r2SCAN molecular dynamics gives the recoil ejection of HfCl from the surface of reconstructed bare m-HfO2 (001), with O swapped for 2 Cl at 0.9 nm⁻² (kick along the outward normal to the group HfCl as a whole, which has 4 Hf-O bonds to the surface and whose Hf lies 1.77 Å below the highest atom, 1.06 nm² cell at 0 K, one trajectory after a recoil of 20.65 eV, the departing fragment being the kicked atoms with any ligands that hung on them, less any that have broken away) (remark: may be off, as the trajectory didn't conserve energy well) a kinetic energy of the departing fragment along the normal (at 117.64 fs) of 4.46 eV, a kinetic energy of the departing fragment along the normal (at 144.55 fs) of 3.07 eV, a kinetic energy of the departing fragment along the normal (at 177.55 fs) of 1.80 eV, a kinetic energy of the departing fragment along the normal (at 222.55 fs) of 1.45 eV and a kinetic energy of the departing fragment along the normal (at 273.54 fs) of 0.77 eV.